Relaxed structures from a DFT study of interstitial H in amorphous In-Ga-Zn oxide (In:Ga:Zn = 3:1:1)

They can include metastable forms and reference structures, such as a clean host or a free molecule. Learned potentials proposed many of the starting structures, and made any amorphous part.

A periodic cell (Ga14HIn42O98Zn14, charge -1), relaxed in r2SCAN:
169
Lattice="13.0071 0 0 0 13.0071 0 0 0 13.0071" pbc="T T T"
O 2.252 8.571 0.01
O 3.636 11.473 0.166
O 11.708 0.82 0.32
O 8.095 8.217 0.346
Zn 8.251 10.208 0.409
O 6.257 10.426 0.396
O 10.38 5.708 0.504
Ga 4.994 5.935 0.468
Zn 11.395 10.378 0.549
O 1.264 3.782 0.72
O 6.91 5.453 0.727
Ga 1.862 6.901 0.719
Ga 11.631 7.095 0.66
Ga 8.023 2.104 0.896
In 3.269 3.4 0.897
O 8.845 0.479 0.982
In 12.681 2.536 1.007
Ga 3.244 0.202 1.085
In 1.874 10.325 1.081
O 5.313 7.621 1.228
O 1.496 12.557 1.314
O 6.252 2.222 1.479
O 11.656 8.767 1.478
Ga 4.969 10.894 1.628
O 4.48 4.748 1.938
Zn 10.553 0.427 1.964
In 7.329 7.238 2.078
O 11.51 11.733 2.102
O 8.649 3.325 2.222
O 4.647 12.717 2.192
In 6.554 4.166 2.343
O 8.785 10.609 2.309
O 11.917 3.856 2.412
In 10.118 4.97 2.424
O 1.968 6.892 2.54
O 3.448 10.21 2.516
O 3.351 1.98 2.555
O 11.998 6.625 2.675
H 8.389 9.763 2.7
O 0.752 9.875 2.896
O 0.265 1.576 3.021
In 0.466 5.304 3.141
O 9.004 6.528 3.125
In 5.378 1.437 3.236
Ga 12.406 8.429 3.162
In 0.355 12.147 3.162
In 3.771 6.02 3.462
O 6.226 5.966 3.453
O 5.768 10.848 3.474
O 7.565 8.773 3.61
Zn 10.537 10.932 3.567
O 10.389 1.206 3.728
In 7.628 11.661 3.735
Ga 1.989 1.67 3.765
O 2.184 4.432 3.787
O 7.266 0.648 3.998
Zn 2.276 8.96 4.009
O 2.112 12.843 4.018
In 8.642 2.406 4.229
In 11.881 2.718 4.236
O 11.006 9.189 4.217
In 3.807 11.678 4.234
O 6.537 3.19 4.267
O 10.012 4.051 4.481
O 3.925 7.902 4.487
In 9.289 8.004 4.573
In 5.769 9.026 4.771
O 12.18 11.749 4.849
O 0.386 8.101 4.89
O 9.258 11.599 5.003
O 4.753 0.527 5.108
O 12.612 4.64 5.065
In 6.362 5.122 5.346
O 2.61 10.4 5.335
Zn 10.798 0.045 5.438
O 4.262 5.255 5.387
O 1.961 2.164 5.535
Ga 10.917 5.122 5.713
O 10.481 6.876 5.84
In 12.52 9.924 5.751
In 2.238 4.344 5.885
O 6.297 7.214 6.016
O 11.854 1.73 6.073
In 6.82 0.779 6.158
O 8.704 1.685 6.213
O 8.652 8.949 6.497
O 2.043 6.35 6.59
In 4.021 7.058 6.565
In 3.59 1.281 6.731
Ga 0.617 7.421 6.746
O 7.13 4.313 7.047
Zn 5.398 10.489 6.985
Zn 0.436 1.928 7.112
In 9.073 11.104 7.114
O 11.031 10.032 7.243
O 6.98 11.964 7.226
O 3.629 3.423 7.255
Ga 7.391 7.832 7.332
O 0.732 9.165 7.309
O 10.519 4.378 7.361
In 2.392 10.47 7.405
O 0.863 3.922 7.541
O 10.507 12.75 7.45
In 10.331 1.937 7.607
O 4.05 11.949 7.576
O 5.577 1.577 7.663
In 10.375 7.983 7.665
O 3.815 8.883 7.733
O 12.316 6.821 8.01
O 0.887 11.879 7.985
O 2.018 1.389 8.207
In 5.452 3.919 8.248
O 8.601 6.78 8.189
Zn 11.978 11.608 8.199
O 4.948 6.089 8.305
O 6.392 9.005 8.372
In 12.215 4.587 8.582
In 8.56 4.762 8.592
O 12.107 2.355 8.873
In 5.574 12.887 8.928
In 2.277 3.327 8.963
O 9.37 2.917 9.15
O 8.792 10.829 9.201
In 4.773 7.864 9.38
In 1.795 12.881 9.607
O 10.351 8.431 9.71
Ga 7.24 10.061 9.673
O 6.939 3.92 9.816
O 4.166 3.386 9.873
O 11.941 11.148 10.104
O 5.891 11.206 10.093
O 2.977 6.983 10.159
O 3.838 0.195 10.292
In 12.148 7.439 10.289
Zn 10.231 10.344 10.405
In 8.172 2.011 10.498
O 11.918 5.394 10.459
O 2.14 10.939 10.471
O 6.415 1.002 10.593
O 0.756 8.663 10.565
O 1.728 4.32 10.659
In 11.751 1.689 10.827
O 9.879 0.787 10.865
O 8.902 5.595 10.94
O 7.428 8.752 10.915
Ga 0.39 10.436 10.891
In 3.657 5.193 10.99
O 0.523 0.618 11.084
O 4.3 9.107 11.121
Ga 2.488 8.378 11.202
In 4.134 11.252 11.204
In 4.726 1.959 11.338
In 9.12 7.615 11.499
O 5.549 6.431 11.572
In 7.05 4.797 11.719
Zn 10.479 4.752 11.821
Zn 0.397 4.668 11.987
O 11.838 3.337 12.143
O 11.09 7.924 12.063
O 8.163 3.025 12.326
O 4.869 3.883 12.361
O 9.82 10.834 12.39
Zn 9.75 12.772 12.422
In 5.99 8.511 12.45
O 0.183 10.779 12.712
Zn 0.272 12.764 12.791
O 3.375 1.535 12.861
O 3.156 5.849 12.966
O 0.26 6.394 12.99

A periodic cell (Ga14HIn42O98Zn14, charge -1), relaxed in HSE06:
169
Lattice="13.0071 0 0 0 13.0071 0 0 0 13.0071" pbc="T T T"
O 0.276 6.369 0.012
O 2.225 8.566 0.022
O 3.649 11.445 0.142
O 11.76 0.87 0.353
O 8.107 8.19 0.363
Zn 8.246 10.181 0.415
O 6.25 10.4 0.395
O 10.408 5.701 0.528
Ga 5.002 5.931 0.483
Zn 11.398 10.395 0.54
O 1.321 3.715 0.649
O 6.904 5.426 0.741
Ga 1.864 6.894 0.749
Ga 11.65 7.09 0.659
Ga 8.015 2.115 0.897
In 3.303 3.358 0.93
Ga 3.257 0.131 1.036
O 8.86 0.507 0.962
In 12.701 2.584 1.033
In 1.862 10.32 1.071
O 5.344 7.616 1.225
O 1.507 12.538 1.306
O 11.666 8.774 1.449
O 6.258 2.215 1.51
Ga 4.976 10.87 1.626
Zn 10.568 0.454 1.942
O 4.472 4.757 1.953
In 7.334 7.222 2.086
O 11.502 11.744 2.101
O 8.65 3.326 2.221
O 4.626 12.706 2.195
O 8.742 10.614 2.329
O 11.943 3.894 2.442
In 6.544 4.155 2.356
In 10.115 4.966 2.428
O 3.436 10.211 2.49
O 3.382 2.028 2.628
O 1.975 6.913 2.565
O 12.004 6.659 2.678
H 8.355 9.769 2.716
O 0.745 9.889 2.883
O 0.272 1.602 3.04
O 9.019 6.534 3.121
Ga 12.394 8.459 3.142
In 5.375 1.424 3.248
In 0.345 12.14 3.152
In 0.437 5.38 3.259
O 6.25 5.942 3.457
In 3.755 6.012 3.471
O 5.758 10.838 3.458
O 7.555 8.756 3.619
Zn 10.51 10.937 3.552
O 10.396 1.219 3.721
Ga 1.993 1.657 3.776
O 2.15 4.485 3.83
In 7.6 11.647 3.775
O 7.254 0.633 4.017
Zn 2.293 8.963 3.988
O 2.09 12.833 4.009
In 8.643 2.397 4.216
In 11.874 2.73 4.24
O 10.982 9.189 4.194
In 3.801 11.692 4.19
O 6.551 3.18 4.272
O 9.997 4.048 4.479
O 3.946 7.891 4.479
In 9.274 8.004 4.573
In 5.772 9.022 4.793
O 12.177 11.732 4.836
O 0.363 8.104 4.874
O 9.244 11.59 5.006
O 4.743 0.515 5.108
O 12.566 4.646 5.101
In 6.349 5.117 5.344
O 2.673 10.396 5.31
Zn 10.808 0.044 5.428
O 4.262 5.254 5.384
O 1.985 2.165 5.544
Ga 10.871 5.123 5.724
In 12.479 9.903 5.729
O 10.444 6.877 5.842
In 2.268 4.342 5.908
O 6.294 7.204 6.019
O 11.857 1.74 6.074
In 6.834 0.814 6.168
O 8.723 1.68 6.192
In 4.012 7.062 6.548
O 8.638 8.941 6.513
O 2.034 6.355 6.556
In 3.604 1.285 6.734
Ga 0.62 7.436 6.736
Zn 5.465 10.626 6.885
O 7.093 4.306 7.04
Zn 0.455 1.95 7.093
In 9.085 11.097 7.112
O 11.022 10.009 7.232
O 7.007 12.003 7.223
O 3.642 3.422 7.269
Ga 7.37 7.825 7.345
O 0.733 9.19 7.255
O 10.509 4.402 7.382
In 2.414 10.463 7.362
O 10.526 12.732 7.438
In 10.339 1.903 7.607
O 0.879 3.924 7.555
O 4.066 11.953 7.573
O 5.572 1.563 7.657
In 10.351 7.969 7.665
O 3.734 8.826 7.739
O 12.316 6.84 7.991
O 0.923 11.861 7.985
O 2.028 1.391 8.209
O 8.587 6.759 8.179
Zn 12.008 11.574 8.188
In 5.441 3.964 8.271
O 4.925 6.098 8.286
O 6.374 8.953 8.423
In 8.543 4.742 8.545
In 12.22 4.595 8.564
O 12.07 2.383 8.887
In 5.563 12.899 8.938
In 2.294 3.319 8.965
O 9.273 2.867 9.059
O 8.774 10.81 9.181
In 4.715 7.867 9.35
In 1.8 12.877 9.598
O 10.351 8.413 9.704
Ga 7.221 10.05 9.672
O 6.942 3.974 9.821
O 4.175 3.389 9.882
O 11.946 11.101 10.085
O 5.888 11.217 10.09
O 2.987 6.952 10.194
O 3.836 0.19 10.294
In 12.15 7.447 10.266
O 11.947 5.408 10.43
Zn 10.22 10.333 10.383
In 8.163 2.029 10.499
O 2.134 10.959 10.484
O 6.408 1.028 10.575
O 1.745 4.314 10.639
O 0.767 8.651 10.571
In 11.768 1.715 10.844
O 9.888 0.843 10.887
Ga 0.4 10.425 10.889
In 3.651 5.172 11.032
O 8.918 5.612 10.978
O 7.474 8.814 10.974
O 0.507 0.603 11.057
O 4.293 9.089 11.117
Ga 2.489 8.342 11.229
In 4.126 11.231 11.179
In 4.724 1.959 11.338
In 9.129 7.619 11.516
O 5.567 6.413 11.602
In 7.077 4.825 11.726
Zn 10.528 4.799 11.821
Zn 0.436 4.658 11.987
O 11.102 7.883 12.046
O 11.856 3.356 12.145
O 8.109 3.019 12.319
O 4.827 3.863 12.382
In 5.999 8.491 12.445
O 9.81 10.838 12.385
Zn 9.703 12.768 12.394
O 0.183 10.79 12.701
Zn 0.274 12.777 12.786
O 3.427 1.503 12.887
O 3.173 5.889 12.977
